Computed values

Crystal, Case, Method, Remark, Result
clean (100)-oriented TiN surface, "Cl atom (bonded to Si, and to Ti of the surface; one of 2 alike) of intact adsorbed SiCl2, areal coverage of 0.86 per square nanometer", PBEsol ΔSCF on r²SCAN+rVV10 geometries, "its lab check passed, but had no case like this", "core-level Cl 2p3/2 binding energy (from the Fermi level, calibrated to one measured line) 199.87 eV"
amorphous SiO2 with 4.1 OH groups/nm², "Cl atom (in Cl2Mo; bonded to Mo; Cl-Mo 2.27 Å) of the adsorbed product of the step O-H* + (O)2MoCl3* → (O)3MoCl2* + HCl (earlier: MoCl5 binds at O-H and loses Cl as HCl, then the grafted group loses Cl as HCl to another O-H), areal coverage of 0.69 per square nanometer", HSE06 ΔSCF on r²SCAN+rVV10 geometries, "its lab check passed, but had no case like this; one small patch, and a learned potential made the glass; the surface is metastable, as it has a lower form; the product may have lower forms", "core-level Cl 2p3/2 binding energy (from the vacuum level of the adsorbate-free surface, calibrated to one measured line) 204.88 eV"
(111) surface of iridium with 25% of its fcc hollows occupied by oxygen in a 2×2 superstructure, "Cl atom (bonded to Ir of the surface) of reacted GaCl3 (split into Cl2Ga (on Ir) and Cl (on Ir)), areal coverage of 0.98 per square nanometer", RPBE ΔSCF on r²SCAN+rVV10 geometries, "its lab check passed, but had no case like this; other products may be lower", "core-level Cl 2p3/2 binding energy (from the Fermi level, calibrated to one measured line) 196.98 eV"
chlorine-terminated silicon (111) with one chlorine atom on each outermost silicon atom, "Cl atom (bonded to Si of the surface) of reacted ClF3 (split into Cl (on Si), 2 × F (on Si) and Cl2FSi (with Cl2Si from the slab, with no bond to the surface)), areal coverage of 0.87 per square nanometer", r²SCAN ΔSCF on r²SCAN+rVV10 geometries, other products may be lower, "core-level Cl 2p3/2 binding energy (from the vacuum level of the adsorbate-free surface, calibrated to one measured line) 204.43 eV"
hydroxylated α-Al2O3(0001) termination with 15.3 μ-OH/nm², "Cl atom (in Cl3HOW; bonded to W; one of 3 alike) of the adsorbed product of the step O-WCl4* + H2O → O-WCl3(OH)* + HCl (earlier: WCl5 binds at O-H and loses Cl as HCl), areal coverage of 0.73 per square nanometer", PBEsol ΔSCF on r²SCAN+rVV10 geometries, "its lab check passed, but had no case like this; the product may have lower forms", "core-level Cl 2p3/2 binding energy (from the vacuum level of the adsorbate-free surface, calibrated to one measured line) 202.20 eV"
amorphous HfO2 with 6.7 OH groups/nm², "Cl atom (bonded to Sn; accepting an H bond from O; one of 3 alike) of intact adsorbed SnCl4, areal coverage of 0.84 per square nanometer", r²SCAN ΔSCF on r²SCAN+rVV10 geometries, "its lab check passed, but had no case like this; one small patch, and a learned potential made the glass", "core-level Cl 2p3/2 binding energy (from the vacuum level of the adsorbate-free surface, calibrated to one measured line) 203.17 eV"
bare β-Si3N4(10-10), "Cl atom (bonded to B) of intact adsorbed BCl3, coverage 0.76 per nm²", PBEsol ΔSCF on r²SCAN+rVV10 geometries, "its lab check passed, but had no case like this; at best metastable, as a reacted form is lower; a bond of the surface opens", "core-level Cl 2p3/2 binding energy (from the vacuum level of the adsorbate-free surface, calibrated to one measured line) 206.34 eV"
adsorbate-free Pt(111), "Cl atom (bonded to Mo, and to Pt of the surface; Cl-Mo 2.73 Å, Cl-surface Pt 2.34 Å) of intact adsorbed MoO2Cl2, areal coverage of 0.94 per square nanometer", PBEsol ΔSCF on r²SCAN+rVV10 geometries, "its lab check passed, but had no case like this; partly dissociated, with a bond stretched by over 18%", "core-level Cl 2p3/2 binding energy (from the Fermi level, calibrated to one measured line) 197.56 eV"
clean (110)-oriented GaAs surface, "Cl atom (bonded to Cl, and to Ga of the surface) of intact adsorbed Cl2, areal coverage of 0.74 per square nanometer", HSE06 ΔSCF on r²SCAN+rVV10 geometries, "its lab check passed, but had no case like this; at best metastable, as a reacted form is lower; less sure, as electrons probably drifted into a level that the hole pulls down", "core-level Cl 2p3/2 binding energy (from the vacuum level of the adsorbate-free surface, calibrated to one measured line) 204.02 eV"